| Formula | System | Functional | Remark | Total-energy change for uptake of that nitrogen atom by the electrode [eV] |
|---|---|---|---|---|
| shorted metal-insulator-metal capacitor with RhAl(110) electrodes and a wurtzite AlN(0001) dielectric | 8 cation planes thick, CsCl-type RhAl strained to fit the film, abrupt single-domain model, polarized from bottom to top, with one N moved from the film's outermost layer into the electrode at the top interface, one per 83 Å², neutral cell | PBEsol on r2SCAN+rVV10 geometries | not checked against measurements; the electrode is strained by up to 6.4% | 4.04 |